Simulation summary

Formula; Space group; Case; Theory; Remark; Adsorption energy of H2O [eV]
hexagonal Sc2Sn3O9 (scandium tin oxide); #193; (10-10) face; DFT-r2SCAN; with the H2O split; -1.45
hexagonal La2O3 (01-11) surface; -; -; DFT-r2SCAN; with the H2O split; -1.69
orthorhombic Ba4AgAuO6 (barium silver gold oxide); #63; (100) face; DFT-r2SCAN; with the H2O split; -1.73
hexagonal AuScO2 (gold scandium oxide); #194; (10-10) face; DFT-r2SCAN; -; -0.87
orthorhombic ZrSnO4 (zirconium tin oxide); #65; (100) face; DFT-r2SCAN; with the H2O split; -1.71
tetragonal MoBaO4 (001) surface; -; -; DFT-r2SCAN; -; -0.70